Computed values

Q: What does r²SCAN+rVV10 give for a Ga atom (in CH3Ga; bonded to C, and to 3 Pd of the surface) of reacted GaMe3 (split into CH3Ga (on Pd) and 2 × CH3 (on Pd)) on clean (111) surface of palladium (surface coverage 0.95 nm⁻²) (remark: other products may be lower)?
A: The d(Ga–C) is 1.95 Å, the shortest Ga–Pd bond length to the surface is 2.40 Å, the length of the longest bond from gallium to surface palladium is 2.44 Å and the height h above the top non-H atom of the adsorbate-free slab is 1.8 Å.